DFT results

r2SCAN predicts that a Ga atom (neighbours O at 1.89, 1.96, 2.04 and 2.07 Å; H at 1.52 Å; nearest metal Ga at 2.86 Å; 1.52 Å from the defect) at interstitial H (charge -1; as H on metal; nearest metals Ga at 1.5 Å, Ga at 2.9 Å, Ga at 2.9 Å, Ga at 3.0 Å and Ga at 3.3 Å) in non-crystalline Ga2O3 (remark: not checked against measurements; a learned potential made the glass; usually not the lowest form at this charge; without the cell's charged background, about 0.2 eV higher per unit of positive charge; with the core hole its sign may differ) has an initial-state Ga 1s binding-energy shift (relative to its element's mean in the defect-free film) of -0.72 eV and an initial-state Ga 1s binding-energy shift (relative to the same atom without the defect) of -0.92 eV.
r2SCAN predicts that a Ga atom (bonded to 5 O; 3.95 Å from the defect) at interstitial H (charge -1; as a hydroxyl; nearest metals Ga at 2.6 Å, Ga at 2.6 Å, Ga at 2.7 Å, Ga at 2.8 Å and Ga at 2.8 Å) in amorphous In-Ga-O with In:Ga = 1:5 (remark: not checked against measurements; a learned potential made the glass; metals trap two of the electrons, and in HSE06 such forms are almost never as stable as charge +1; includes a lasting rearrangement of the glass; without the cell's charged background, about 0.2 eV higher per unit of positive charge; with the core hole its sign may differ) has an initial-state Ga 1s binding-energy shift (relative to its element's mean in the defect-free film) of -0.06 eV and an initial-state Ga 1s binding-energy shift (relative to the same atom without the defect) of 0.02 eV.
r2SCAN gives a Ga atom (bonded to 4 O; 2.46 Å from the defect) at interstitial H (charge -1; as a hydroxyl; nearest metals Ga at 2.5 Å, Zn at 2.7 Å, In at 2.8 Å, In at 3.1 Å and In at 3.1 Å) in low-density a-InGaZnO4 (ρ = 4.75 g/cm³) (remark: not checked against measurements; a learned potential made the glass; metals trap two of the electrons, and in HSE06 such forms are almost never as stable as charge +1; includes a lasting rearrangement of the glass; without the cell's charged background, about 0.2 eV higher per unit of positive charge; with the core hole its sign may differ) an initial-state Ga 1s binding-energy shift (relative to its element's mean in the defect-free film) of 0.35 eV and an initial-state Ga 1s binding-energy shift (relative to the same atom without the defect) of 0.32 eV.
r2SCAN predicts that a Ga atom (bonded to 4 O; 3.75 Å from the defect) at an O vacancy holding one H (charge -1; as H on metal; the missing O was bonded to 3 Ga; nearest metals Ga at 1.3 Å, Ga at 2.0 Å, Ga at 2.4 Å, Ga at 3.0 Å and Ga at 3.5 Å) in amorphous Ga-Zn-O with Ga:Zn = 5:1 (remark: not checked against measurements; a learned potential made the glass; metals trap two of the electrons, and in HSE06 such forms are almost never as stable as charge +1; without the cell's charged background, about 0.2 eV higher per unit of positive charge; with the core hole its sign may differ) has an initial-state Ga 1s binding-energy shift (relative to its element's mean in the defect-free film) of -0.04 eV and an initial-state Ga 1s binding-energy shift (relative to the same atom without the defect) of -0.17 eV.
r2SCAN gives a Ga atom (bonded to 4 O; 3.57 Å from the defect) at interstitial H (charge +1; as a hydroxyl; nearest metals Ga at 2.3 Å, Zn at 2.5 Å, Zn at 2.9 Å, In at 3.0 Å and In at 3.1 Å) in a-In–Ga–Zn–O with cation ratio In:Ga:Zn = 2:2:1 (remark: not checked against measurements; a learned potential made the glass; without the cell's charged background, about 0.2 eV higher per unit of positive charge; with the core hole its sign may differ) an initial-state Ga 1s binding-energy shift (relative to its element's mean in the defect-free film) of -0.31 eV and an initial-state Ga 1s binding-energy shift (relative to the same atom without the defect) of 0.07 eV.
r2SCAN predicts that a Ga atom (bonded to 4 O; 3.72 Å from the defect) at an O vacancy holding one H (charge -1; as H on metal; the missing O was bonded to 2 In and 1 Ga; nearest metals Ga at 1.8 Å, In at 1.8 Å, In at 2.0 Å, Ga at 3.2 Å and Ga at 3.2 Å) in amorphous In-Ga-Zn oxide (In:Ga:Zn = 1:3:2) (remark: not checked against measurements; a learned potential made the glass; it may ionize in a larger cell; metals trap two of the electrons, and in HSE06 such forms are almost never as stable as charge +1; without the cell's charged background, about 0.2 eV higher per unit of positive charge; with the core hole its sign may differ) has an initial-state Ga 1s binding-energy shift (relative to its element's mean in the defect-free film) of -0.04 eV and an initial-state Ga 1s binding-energy shift (relative to the same atom without the defect) of 0.05 eV.
r2SCAN predicts that a Ga atom (bonded to 5 O; 3.89 Å from the defect) at interstitial H (charge -1; as H on metal; nearest metals Ga at 1.5 Å, Ga at 2.2 Å, Ga at 2.8 Å, Ga at 3.1 Å and Ga at 3.7 Å) in amorphous In-Ga-O with In:Ga = 1:2 (remark: not checked against measurements; a learned potential made the glass; usually not the lowest form at this charge; includes a lasting rearrangement of the glass; without the cell's charged background, about 0.2 eV higher per unit of positive charge; with the core hole its sign may differ) has an initial-state Ga 1s binding-energy shift (relative to its element's mean in the defect-free film) of -0.20 eV and an initial-state Ga 1s binding-energy shift (relative to the same atom without the defect) of -0.03 eV.
r2SCAN predicts that a Ga atom (bonded to 4 O; 3.59 Å from the defect) at an O vacancy (charge 0; the missing O was bonded to 3 In; nearest metals In at 1.7 Å, In at 1.8 Å, In at 2.2 Å, In at 3.2 Å and Ga at 3.6 Å) in a-In–Ga–Zn–O with cation ratio In:Ga:Zn = 3:1:1 (remark: not checked against measurements; a learned potential made the glass; with the core hole its sign may differ) has an initial-state Ga 1s binding-energy shift (relative to its element's mean in the defect-free film) of 0.14 eV and an initial-state Ga 1s binding-energy shift (relative to the same atom without the defect) of 0.02 eV.
r2SCAN predicts that a Ga atom (bonded to 4 O; 1.95 Å from the defect) at an O vacancy (charge +2; the missing O was bonded to 1 In and 2 Ga; nearest metals Ga at 2.0 Å, In at 2.4 Å, Ga at 2.6 Å, Zn at 2.6 Å and In at 3.2 Å) in amorphous In-Ga-Zn oxide (In:Ga:Zn = 1:2:1) (remark: not checked against measurements; a learned potential made the glass; includes a lasting rearrangement of the glass; without the cell's charged background, about 0.2 eV higher per unit of positive charge; with the core hole its sign may differ) has an initial-state Ga 1s binding-energy shift (relative to its element's mean in the defect-free film) of 0.09 eV and an initial-state Ga 1s binding-energy shift (relative to the same atom without the defect) of 0.09 eV.
r2SCAN gives a Ga atom (bonded to 4 O; 3.72 Å from the defect) at interstitial H (charge -1; as H on metal; nearest metals Ga at 1.6 Å, Zn at 1.7 Å, Ga at 2.5 Å, Ga at 3.0 Å and In at 3.0 Å) in a-In–Ga–Zn–O with cation ratio In:Ga:Zn = 2:3:1 (remark: not checked against measurements; a learned potential made the glass; usually not the lowest form at this charge; includes a lasting rearrangement of the glass; without the cell's charged background, about 0.2 eV higher per unit of positive charge; with the core hole its sign may differ) an initial-state Ga 1s binding-energy shift (relative to its element's mean in the defect-free film) of 0.17 eV and an initial-state Ga 1s binding-energy shift (relative to the same atom without the defect) of -0.09 eV.
r2SCAN gives a Ga atom (bonded to 5 O; 2.84 Å from the defect) at an O vacancy (charge 0; the missing O was bonded to 3 Ga; nearest metals Ga at 1.6 Å, Ga at 1.7 Å, Ga at 2.4 Å, Ga at 2.8 Å and Ga at 3.2 Å) in amorphous In-Ga-Zn oxide (In:Ga:Zn = 1:4:1) (remark: not checked against measurements; a learned potential made the glass; with the core hole its sign may differ) an initial-state Ga 1s binding-energy shift (relative to its element's mean in the defect-free film) of 0.13 eV and an initial-state Ga 1s binding-energy shift (relative to the same atom without the defect) of -0.03 eV.
r2SCAN gives a Ga atom (bonded to 5 O; 4.00 Å from the defect) at interstitial H (charge +1; as a hydroxyl; nearest metals Ga at 2.4 Å, In at 2.5 Å, Ga at 2.5 Å, In at 2.6 Å and In at 3.3 Å) in amorphous In-Ga oxide (In:Ga = 3:1) (remark: not checked against measurements; a learned potential made the glass; without the cell's charged background, about 0.2 eV higher per unit of positive charge; with the core hole its sign may differ) an initial-state Ga 1s binding-energy shift (relative to its element's mean in the defect-free film) of -0.05 eV and an initial-state Ga 1s binding-energy shift (relative to the same atom without the defect) of 0.03 eV.